DFT results

r2SCAN predicts that Ta7Mo in I4/mmm has a theoretical band gap of 0.00 eV.
PBEsol predicts that Al2B3P4As in R3m (ε_biax = -1% in the (0001) plane) has a theoretical band gap of 0.00 eV.
r2SCAN gives SbBPAs in R3m a theoretical band gap of 0.00 eV.
WC gives Sc4ZrN5 in I4/m (in the unit cell of Y4ZrN5) a theoretical band gap of 0.00 eV.
HSE06 gives WCo4Rh4 in Cm (ε_biax = -1% in the (100) plane) a theoretical band gap of 0.00 eV.
r2SCAN predicts that Ba3Nb2SnO9 in P-3m1 (ε_biax = -1% in the (10-10) plane) has a theoretical band gap of 0.00 eV.
SCAN gives W2RuCo3 in R-3m (on the lattice of Nb2RuCo3) a theoretical band gap of 0.00 eV.
HSE06 predicts that Pb6S5Se in C2/m (+1.6% axial strain in the [100] direction) has a theoretical band gap of 0.75 eV.
PBEsol+DMFT gives PtIrNi in P3m1 (in the unit cell of PtCoNi) a theoretical band gap of 0.00 eV.
MS-B86bl predicts that Sn4Si3 in R3m has a theoretical band gap of 0.00 eV.
r2SCAN+D3(BJ)-ATM predicts that C7H5P in Pc has a theoretical band gap of 2.97 eV.
HSE06 predicts that In4NAs3 in Pmm2 (+0.75% biaxial strain in the (001) plane) has a theoretical band gap of 0.00 eV.
HSE06 predicts that Sr3NiN2O in P4/mmm (ε_biax = +1.5% in the (001) plane) has a theoretical band gap of 2.57 eV.
DD-RSH-CAM predicts that C10H4Br2N4S4 in P21/c (P = 2 GPa) has a theoretical band gap of 2.61 eV.
DD-r2SCANH predicts that BaB2F8 in P-3m1 (in the unit cell of SrB2F8) has a theoretical band gap of 14.40 eV.
In experiments on unstrained Zn2In2S5 (IIIa, R3m), the band gap is 2.62 eV (300 K, direct, E perpendicular to c, reflection). HSE06+D3 predicts that Zn2In2S5 in R3m (-2.25% biaxial strain in the (11-20) plane, other dimensions held) has a theoretical band gap of 1.31 eV.
PBEsol predicts that Y2Cd3Si2 in C2/m has a theoretical band gap of 0.00 eV.
B3PW91 predicts that Zn2Hg2SSe3 in P-421m has a theoretical band gap of 1.23 eV.
HSE06+D3(BJ) predicts that CuSnO2 in C2/m (ε_biax = -3% in the (010) plane) has a theoretical band gap of 1.87 eV.
AM05 gives Pt4Ag3Sn in I4/mmm a theoretical band gap of 0.00 eV.
HSEsol gives SeO3 in P-421c (P = 2 GPa) a theoretical band gap of 4.20 eV.
HSE06+D3(BJ) predicts that C24H12Cl4N4O2S8 in P-1 (P = 3 GPa) has a theoretical band gap of 0.00 eV.
PBEsol gives TaNb6WC4 in P3m1 ((0001) biaxial strain, ε_∥ = +1%, ε_⊥ = 0) a theoretical band gap of 0.00 eV.
HSE06 predicts that Sc3HfZn4 in P4/mmm has a theoretical band gap of 0.00 eV.